Computed values

hydroxylated m-ZrO2(-111) slab with 4.5 bridge-bonded OH per nm² of surface, surface Zr atom (bonded to 6 O, and to O of the adsorbate; 1.3 Å below the adsorbate-free surface's top heavy atom) beside the adsorbed product of the step O-Zr(C5H5)(NMe2)2* + H2O → O-Zr(C5H5)(NMe2)(OH)* + HNMe2 (earlier: ZrCp(NMe2)3 binds at O-H and loses NMe2 as HNMe2), θ = 0.75 nm⁻² / PBEsol ΔSCF on r²SCAN+rVV10 geometries (remark: its lab check passed, but had no case like this; the product may have lower forms; less sure for a transition metal in a compound) / Zr 3d5/2 chemical shift referenced to the substrate's own Zr 3d5/2 line 0.26 eV